Calculations on Na3Bi2O2F5 (I4/mmm) with r2SCAN meta-GGA yield a net magnetization of 0.00 μB/atom.
Calculations on arsenic monofluoride (AsF) (P21/m, No. 11) with r2SCAN+rVV10 yield an average volume per atom of 17.8 Å^3/atom.